Calculated properties

TlTiO(PO4) (space group Pna21) / RPBE / high-frequency dielectric constant ε$_{∞}$: 4.25
aluminum arsenide / LDA / high-frequency dielectric constant ε$_{∞}$: 9.44; vs lab value: electronic permittivity = 8.48 (zincblende)
magnesite (magnesium carbonate) / GGA-PBEsol / high-frequency dielectric constant ε$_{∞}$: 2.82
magnesium ferrite (space group Imma, #74) / B3LYP / high-frequency dielectric constant ε$_{∞}$: 5.08
Ba3ZnSb2O9 (space group P63/mmc) / PBE0 / high-frequency dielectric constant ε$_{∞}$: 3.73
wurtzite GaN (space group P63mc) / LDA / high-frequency dielectric constant ε$_{∞}$: 5.69; vs lab value: electronic permittivity = 5.35 (hexagonal, 298 K)
iron(II) bromide (space group P$\bar{3}$m1, #164), on the r2SCAN+U+rVV10 structure / r2SCAN+U+rVV10 with independent particles and G0W0's gap / high-frequency dielectric constant ε$_{∞}$: 4.68
tetragonal strontium tungstate / r2SCANh / high-frequency dielectric constant ε$_{∞}$: 3.24